[r²SCAN shifted to the HSE06 gap] rhombohedral Rb₃B₆O₁₀Cl in R3m: direct-transition absorption onset at α = 1 × 10⁴ cm⁻¹ = 6.91 eV, calculated absorption onset relative to the band gap = 0.05 eV, direct-transition absorption onset at α = 10 × 10⁴ cm⁻¹ = 7.95 eV, α_dir(589 nm) = 0.00 per μm, maximum theoretical PV efficiency for a 0.5-micrometer-thick absorber (direct absorption only) = 0.0 %